SnMoS2Se2 (P-6m2) by HSE06 → calculated Eg (direct) 1.440 eV, hole conductivity effective mass (directional harmonic mean) 0.956 m0
Ni2CoPtGe2 (No. 99) by PBEsol → unit-cell parameter a 3.527 Å, length of lattice vector c 6.104 Å, density 11.30 g/cm3, average nearest-neighbor distance 2.344 Å, mean bond length at the Ni site for 9-fold coordination 2.466 Å, mean bond length at the Co site for 9-fold coordination 2.637 Å
SnMg2S3O (No. 8), +3.6% shear deformation between [001] and [010] by AM05 → calculated bandgap 0.44 eV
Cd6SSe4Te (No. 156) by HSE06 → calculated bandgap 0.87 eV
AgMgSc4 (No. 123) by r²SCAN+SOC → calculated bandgap 0.00 eV
ZnCaOS (No. 156) by LC-ωPBE → max. Γ phonon freq. (computed cell) 560.2 cm⁻¹
AlNi4 (No. 87) by r2SCAN → mean atomic volume 10.9 Å^3/atom
PdTaTe3S (No. 156) by HSE06+D3(BJ) → average DOS within approximately ±0.2 eV of the Fermi level 0.496 states/eV per atom, Hill shear modulus 29.83 GPa, isotropic Young's modulus in the Voigt–Reuss–Hill (VRH) scheme 75.71 GPa, VRH Poisson's ratio 0.269